First-principles data

amorphous InGaZnO4 (cooled at 3 K/ps), Ga atom (neighbours O at 1.76, 1.79 and 1.81 Å; nearest metal Zn at 3.10 Å; 2.25 Å from the defect) at an O vacancy (charge +2; the missing O was bonded to 1 In and 2 Ga; nearest metals Ga at 2.2 Å, In at 2.5 Å, Ga at 2.7 Å, Ga at 3.2 Å and In at 3.7 Å) by r²SCAN (remark: such values missed their lab check; a learned potential made the glass; includes a lasting rearrangement of the glass) → C_Q(⁷¹Ga) 63.1 MHz, asymmetry ηQ of the quadrupole coupling tensor 0.36
a-In–Ga–Zn–O with cation ratio In:Ga:Zn = 1:3:2, Ga atom (bonded to 4 O; 3.81 Å from the defect) at an O vacancy (charge 0; the missing O was bonded to 2 In, 1 Ga and 1 Zn; nearest metals In at 1.8 Å, In at 1.9 Å, Ga at 2.2 Å, Zn at 2.5 Å and Ga at 3.6 Å) by LAK on r2SCAN geometries (remark: such values missed their lab check; a learned potential made the glass) → C_Q(⁷¹Ga) 9.5 MHz
Ga-Zn-O in the amorphous phase (Ga:Zn at. ratio 1:1), Ga atom (bonded to 4 O; 2.43 Å from the defect) at interstitial H (charge +1; as a hydroxyl; nearest metals Ga at 2.4 Å, Ga at 2.6 Å, Zn at 2.6 Å, Zn at 2.6 Å and Zn at 2.6 Å) by r²SCAN (remark: such values missed their lab check; a learned potential made the glass; includes a lasting rearrangement of the glass) → C_Q(⁷¹Ga) -14.6 MHz, asymmetry ηQ of the quadrupole coupling tensor 0.83
amorphous In-Ga-Zn oxide (In:Ga:Zn = 1:2:1), Ga atom (bonded to 4 O; 3.29 Å from the defect) at interstitial H (charge -1; as H on metal; nearest metals Zn at 1.7 Å, Ga at 1.9 Å, Ga at 2.5 Å, Ga at 2.8 Å and Zn at 3.1 Å) by r²SCAN (remark: such values missed their lab check; a learned potential made the glass; usually not the lowest form at this charge; includes a lasting rearrangement of the glass) → C_Q(⁷¹Ga) -11.5 MHz, asymmetry ηQ of the quadrupole coupling tensor 0.78
a-In–Ga–Zn–O with cation ratio In:Ga:Zn = 2:3:1, Ga atom (neighbours O at 1.81, 1.82, 1.86 and 2.00 Å; nearest metal Ga at 3.14 Å; 2.42 Å from the defect) at interstitial H (charge +1; as a hydroxyl; nearest metals Ga at 2.4 Å, Zn at 2.8 Å, In at 2.8 Å, In at 3.4 Å and In at 3.5 Å) by HSE06 on r2SCAN geometries (remark: such values missed their lab check; a learned potential made the glass) → C_Q(⁷¹Ga) 26.2 MHz, asymmetry ηQ of the quadrupole coupling tensor 0.15
amorphous In-Ga-Zn oxide (In:Ga:Zn = 4:2:3), Ga atom (bonded to 5 O at 1.89 to 2.03 Å), defect-free, quenched sample 4 by LAK on r2SCAN geometries (remark: such values missed their lab check; a learned potential made the glass) → C_Q(⁷¹Ga) 13.2 MHz
amorphous Ga-Zn oxide (Ga:Zn = 1:5), Ga atom (bonded to 4 O at 1.78 to 1.97 Å), defect-free, quenched sample 1 by r2SCAN with semicore states (remark: such values missed their lab check; a learned potential made the glass) → C_Q(⁷¹Ga) 29.4 MHz
Ga-Zn-O in the amorphous phase (Ga:Zn at. ratio 1:2), Ga atom (bonded to 4 O; 3.00 Å from the defect) at interstitial H (charge -1; as a hydroxyl; nearest metals Zn at 2.4 Å, Ga at 2.5 Å, Zn at 2.5 Å, Zn at 2.5 Å and Ga at 3.0 Å) by HSE06 on r2SCAN geometries (remark: such values missed their lab check; a learned potential made the glass; metals trap two of the electrons, and in HSE06 such forms are almost never as stable as charge +1; the sign means little, as η is near 1) → C_Q(⁷¹Ga) 10.6 MHz